PBE predicts that tetragonal Ca2As (I4/mmm) has a formation enthalpy of -0.95 eV atom⁻¹.
r2SCAN gives rhombohedral Ba2Tl2Si2O7 (R-3m) a r2SCAN high-frequency relative permittivity of 3.29.
r²SCAN with the coupling to phonons predicts that tetragonal Pt3CaAs (I4mm) has a linear specific heat coefficient at the r2SCAN level of 9.71 mJ/(mol K²).
r²SCAN+D4 gives monoclinic BiThO6I (P21/c) a formation enthalpy of -1.96 eV atom⁻¹.
r2SCAN predicts that Th5Sn3 (P63/mcm) has a net magnetic moment μ of 0.00 Bohr magnetons per atom.
r2SCAN predicts that NaAcO (P4/nmm) has a computed bandgap of 0.00 eV.
HSE06 gives CsCl-type CsI (Pm-3m) a computed min. direct gap of 5.05 eV. As measured, it has a band gap of 6.4 eV (host lattice of activated phosphor).
r2SCAN predicts that cubic PdYLiSb (F-43m) has a net magnetic moment μ of 0.00 Bohr magnetons per atom.
r2SCAN predicts that K7Li3Au2 (Amm2) has a formation enthalpy of -0.14 eV atom⁻¹.
r²SCAN+rVV10 gives tetragonal WAgO2I2 (I-4m2) a formation enthalpy of -0.99 eV atom⁻¹.
r2SCAN predicts that LiLaSnGe (Cmcm) has a net magnetic moment μ of 0.00 Bohr magnetons per atom.
r²SCAN, for the best-conducting or the mean polarisation predicts that tetragonal Mg3LiGe (P4/nmm) has a lowest plasmon energy for the electric field along the most conductive direction or averaged over directions of 12.04 eV.